{"compound": "Mo(110)-(2×1)-O (0.5 ML, threefold hollow sites)", "system": "reaction SiMe3(NMe2) → SiMe3* + NMe2* (SiMe3(NMe2) = (dimethylamino)trimethylsilane), surface cell area 1.12 nm²", "method": "optB88-vdW//r2SCAN+rVV10", "remark": "not checked against measurements", "reaction energy to the adsorbed products, relative to the separated reactants [eV]": -1.60}